Calculations on bis(cyclopentadienyl)dimethylhafnium adsorbed on a full inhibitor layer of bis(dimethylamino)dimethylsilane (bound by SiMe2(NMe2)2 + H* → SiC4H12N* + C2H7N; 1.7 per nm²) on a-HfO₂ with an OH site density of 6.7 sites/nm² (1.19 nm² supercell) with HSE06-D3(BJ)//r²SCAN+rVV10 (remark: not checked against measurements; one patch of a glass that a learned potential made) yield a molecular adsorption energy (negative if bound) of -0.74 eV. Calculations on (2,4-dimethylpentadienyl)(ethylcyclopentadienyl)ruthenium adsorbed on a full inhibitor layer of bis(dimethylamino)dimethylsilane (bound by SiMe2(NMe2)2 + H* → SiC4H12N* + C2H7N; 2.1 per nm²), less one molecule per cell, on a-SiO₂ with an OH site density of 4.1 sites/nm² (1.45 nm² supercell) with HSE06-D3(BJ)//r²SCAN+rVV10 (remark: not checked against measurements; one patch of a glass that a learned potential made; the reference layer relaxed to a lower form; the slab has a lower form) yield a molecular adsorption energy (negative if bound) of -0.96 eV. With r²SCAN+rVV10, we obtain for bis(ethylbenzene)molybdenum adsorbed on a full inhibitor layer of acetylacetone (enol) (bound by Hacac → C5H7O2* + ½ H2; 3.3 per nm²) on Mo (110), bare (1.54 nm² supercell) (remark: not checked against measurements) a molecular adsorption energy (negative if bound) of -0.74 eV. With HSE06-D3(BJ)//r²SCAN+rVV10, we obtain for MoO2Cl2 adsorbed on a full inhibitor layer of butanal (bound by butanal + H* → C4H9O*; 3.0 per nm²), less one molecule per cell, on hydroxylated monoclinic ZrO2(-111), with 4.5 bridging OH per nm² (1.33 nm² cell) (remark: not checked against measurements) a molecular adsorption energy (negative if bound) of -2.51 eV. With r²SCAN+rVV10, we obtain for bis(ethylcyclopentadienyl)ruthenium adsorbed on a full inhibitor layer of pyridine (bound by pyridine → C5H4N* + ½ H2; 4.7 per nm²), less one molecule per cell, on W (110), bare (1.48 nm² supercell) (remark: not checked against measurements) a molecular adsorption energy (negative if bound) of -1.30 eV. Calculations on H2 adsorbed on amorphous Si₃N₄ (4.3 NH₂ and 4.3 NH per nm²) with MoCl₅ chemisorbed at a surface N-H site as N-MoCl₄* after loss of HCl (1.16 nm² supercell) with HSE06-D3(BJ)//r²SCAN+rVV10 (remark: not checked against measurements; one patch of a glass that a learned potential made; the precursor's own reaction is doubtful; the slab has a lower form) yield a molecular adsorption energy (negative if bound) of -0.10 eV. With rev-vdW-DF2//r²SCAN+rVV10, we obtain for methoxo(methyl)bis(methylcyclopentadienyl)hafnium adsorbed on a full inhibitor layer of (dimethylamino)trimethylsilane (bound by SiMe3(NMe2) → SiC5H14N* + ½ H2; 1.9 per nm²) on Ru (0001), bare (1.57 nm² supercell) (remark: not checked against measurements) a molecular adsorption energy (negative if bound) of -0.57 eV. With RPBE//r²SCAN+rVV10, we obtain for ethanol adsorbed on bare TiN(100) surface (1.16 nm² supercell) (remark: not checked against measurements) a molecular adsorption energy (negative if bound) of -0.06 eV. With optB88-vdW//r²SCAN+rVV10, we obtain for MoO2Cl2 adsorbed on a full inhibitor layer of benzotriazole (bound by benzotriazole + OH* → C6H4N3* + H2O; 3.6 per nm²) on a-Al₂O₃ with an OH site density of 7.2 sites/nm² (1.11 nm² supercell) (remark: not checked against measurements; one patch of a glass that a learned potential made; the slab has a lower form) a molecular adsorption energy (negative if bound) of -0.60 eV. Calculations on HfCl4 adsorbed on a full inhibitor layer of butylphosphonic acid (bound by BuPO3H2 → PC4H10O3* + ½ H2; 5.4 per nm²), less one molecule per cell, on Cu (111), bare (1.48 nm² supercell) with optB88-vdW//r²SCAN+rVV10 (remark: not checked against measurements; the adsorbed precursor has a lower state, perhaps behind a barrier; the reference layer relaxed to a lower form) yield a molecular adsorption energy (negative if bound) of -0.41 eV. With rev-vdW-DF2//r²SCAN+rVV10, we obtain for Mo(CO)6 adsorbed on Pt (111), bare (1.07 nm² supercell) (remark: this method missed its lab check on desorption; a lower, reacted state exists; its electronic state is in doubt) a molecular adsorption energy (negative if bound) of -2.25 eV. With HSE06-D3(BJ)//r²SCAN+rVV10, we obtain for tricarbonyl(trimethylenemethane)ruthenium adsorbed on a full inhibitor layer of butylphosphonic acid (bound by BuPO3H2 + H* → PC4H10O3* + H2; 5.1 per nm²), less one molecule per cell, on H-capped silicon (100)-(2×1) surface, one H on each atom of the dimers (1.18 nm² supercell) (remark: not checked against measurements) a molecular adsorption energy (negative if bound) of -0.54 eV. With rev-vdW-DF2//r²SCAN+rVV10, we obtain for tetrakis(dimethylamido)hafnium adsorbed on a full inhibitor layer of pyridine (bound by pyridine + H* → C5H6N*; 1.4 per nm²), less one molecule per cell, on amorphous TiO2 with 4.1 OH per nm² (1.46 nm² cell) (remark: not checked against measurements; one patch of a glass that a learned potential made) a molecular adsorption energy (negative if bound) of -1.79 eV.